compound; symmetry; case; theory; remark; result
freestanding (100)-oriented HfO2 thin film 6 cation layers thick, cut from the ferroelectric orthorhombic Pca2_1 phase; -; Nd-doped in the second cation plane, 2 Hf replaced and 1 O removed per 1×2 cell of 51 Å², no adsorbates, polar axis c; r2SCAN+rVV10; "not checked against measurements; the doped film is only metastable"; "mean Δ bond vector, doped vs undoped, in cation layer 1 from the dopant-side face 0.56 angstrom; mean Δ bond vector, doped vs undoped, in cation layer 2 from the dopant-side face 0.47 angstrom; mean Δ bond vector, doped vs undoped, in cation layer 3 from the dopant-side face 0.12 angstrom; mean Δ bond vector, doped vs undoped, in cation layer 4 from the dopant-side face 0.03 angstrom; mean Δ bond vector, doped vs undoped, in cation layer 5 from the dopant-side face 0.01 angstrom; mean Δ bond vector, doped vs undoped, in cation layer 6 from the dopant-side face 0.01 angstrom"
the aqueous cleavage of the Si-O bond of SiF3-OTi(OH)3 (a cluster model of a silicate of Ti) by HF with H3O⁺; -; 3 further explicit waters, etchant at 1 mol/L, its parts already together, associative path; ωB97M-V/SMD//B3LYP-D4; "this method missed its lab check; the metal has fewer neighbors than in many solids, so may react far more easily than its film; the metal may hold too few waters; forms with a further bridge, which can be much lower, were left out"; "largest free energy barrier at 25 °C measured from the reactants or any preceding on- or off-pathway minimum 32.7 kJ/mol; common logarithm of the transition-state theory (TST) rate per bond per second with 1 molar pre-associated etchant at 25 °C 7.1"
a-GaZnO (Ga:Zn = 1:1); -; "O atom (bonded to 1 Ga and 2 Zn; 3.68 Å from the defect) at an O vacancy holding one H (charge -1; as H on metal; the missing O was bonded to 1 Ga and 3 Zn; nearest metals Zn at 1.7 Å, Ga at 1.7 Å, Zn at 1.8 Å, Zn at 2.1 Å and Zn at 3.7 Å)"; r2SCAN; "not checked against measurements; a learned potential made the glass; it may ionize in a larger cell; metals trap two of the electrons; without the cell's charged background, about 0.2 eV higher per unit of positive charge; with the core hole its sign may differ"; "ΔEB(O 1s, initial state) with respect to the pristine-film O average -0.53 eV; O 1s BE shift (initial state only, same atom, defective minus pristine) 0.00 eV"
CMo2; Pbcn, #60; Be_i diffusion, axes a < c < b; optB86b-vdW on r2SCAN geometries; not checked against measurements; "Em in the (010) plane 1.96 eV; 3D migration barrier 2.08 eV; solution energy at the highest saddle point, relative to bulk Be 3.61 eV"
reaction Ru(cymene)(tmm)* + O* → Ru(cyclo[C(CH(CH3)2)CHCHC(CH2)CHCH])(tmm)* + OH* on Ru(0001); -; cymene: p-cymene, tmm: trimethylenemethane; harmonic transition-state theory on optB88-vdW//rev-vdW-DF2; "the same calculation in rev-vdW-DF2 missed its lab check on barriers; an adsorbate's ring lies on the surface, and has nearly left its metal"; log₁₀(k_−1/s⁻¹), reverse step, per site with θ = 1 for each reacting adsorbate, T = 300 °C -20.0
a single W adatom at a close-packed step of Pt(100); -; -; transition-state theory on PBEsol with r2SCAN+rVV10's prefactor; "the same calculation in r2SCAN+rVV10 missed its lab check on barriers; the adatom is metastable, as it's lower once it enters or rearranges the surface; the prefactor is assumed, and may be tenfold off"; "hop frequency per pathway along the bottom of the step at 25 °C 1.8e-08 s⁻¹; hop frequency per pathway along the bottom of the step at 100 °C 0.00022 s⁻¹; hop frequency per pathway along the bottom of the step at 250 °C 9.5 s⁻¹; hop frequency per pathway along the bottom of the step at 400 °C 3600 s⁻¹"
short-circuited Ru(0001)/wurtzite AlN(0001)/Ru(0001) capacitor; -; 8 cation planes thick, hcp Ru strained to fit the film, abrupt single-domain model, with 1 N added for each outermost cation at its top interface; TASK on r2SCAN+rVV10 geometries; "not checked against measurements; such voltages were far off in lab checks, mostly with the wrong sign"; internal bias voltage at zero displacement field (top minus bottom electron barrier height) 0.15 V
monoclinic HfO2; P21/c; C on O's site next to La on Hf's site, charge +2, spin 1/2, on the O site with 3 Hf at a mean 2.08 Å, about C1 symmetry, nucleus: O with 3 Hf at 2.05 to 2.21 Å and 1 La at 2.44 Å, 2.94 Å from the atom with the most spin; r2SCAN on HSE06 geometries; -; "¹⁷O nuclear quadrupole coupling e²Qq/h 0.63 MHz; atomic spin population (Voronoi partitioning) 0.028 electrons"
transition state for gas-phase ligand exchange between ReF6 and AlI3 to give ReF5I and AlFI2; -; doublet path, step 2 of 2; ωB97X-D3(BJ); -; "imaginary frequency magnitude 65 cm^-1; Hirshfeld fragment charge (first reactant) -0.14 e; net spin population on the first reactant fragment 0.98"
InP; -; (H_i + N_P) complex, charge 0, spin 1/2, about C3v symmetry, nucleus: P with 4 In at 2.56 to 2.59 Å, 4.92 Å from the atom with the most spin, mean of 6 alike; r2SCAN on HSE06 geometries; -; atomic spin population (Voronoi partitioning) 0.006 electrons
F/NH-terminated a-Si3N4 (4.3 F/nm², 4.3 NH/nm²); -; etch step (*N)3SiF + FNO(g) → (*N)2SiF2 + *N(NO) (FNO breaking the Si-N back bond), cleavage of the 1.77 Å bond of the Si initially coordinated by F at 1.58 Å and N at 1.73, 1.77 and 1.80 Å, cell area 1.16 nm²; r2SCAN+rVV10; "its edge-sharing tetrahedra may be unusually reactive; one patch of a glass that a learned potential made; one site of one small amorphous model; the surface is metastable, as it has a lower form"; ΔZPE_rxn (separated reactants → product) 0.09 eV
isolated Mn_ad on Ag(111) (biaxial tension, ε = 3%); -; -; r2SCAN+rVV10; not checked against measurements; ΔE_hop, easy direction 0.044 eV